First-principles data

* non-crystalline SiO2 with 4.1 surface OH groups per square nanometer, reaction Ru(PhEt)(Et-chd) → Ru(PhEt)* + Et-chd (with further changes of bonds; Ru(PhEt)(Et-chd) = (1-ethyl-1,4-cyclohexadiene)(ethylbenzene)ruthenium), surface cell area 1.45 nm², p = 10 Pa: transition-state theory on ωB97M-V//r2SCAN+rVV10 (remark: r2SCAN+rVV10 missed its lab check on sticking probabilities; a higher saddle may lie on the way; a lower path may exist; one patch of a glass that a learned potential made; other bonds change too; the products lie above the transition state; the slab has a lower form) log10 of the reactive uptake coefficient at 250 °C -9.8